DFT results

Zr2NbC2 in C2/m by DFT (r2SCAN) => formation enthalpy -0.75 eV atom⁻¹
SrCuPdF6 in C2 by r2SCAN+U => nearest-neighbour Cu–F distance 1.91 Å, nearest-neighbour Pd–F distance 2.16 Å, nearest-neighbour Sr–F distance 2.42 Å
monoclinic Sr3UZr2N6 in #12 by DFT (r2SCAN) => calculated band gap with SOC 0.00 eV
tetragonal Pt4Zn3In in #139 by DFT (r2SCAN) => hyperbolic bandwidth 0.00 eV, ⟨ε2^inter⟩ (800–2500 nm) 17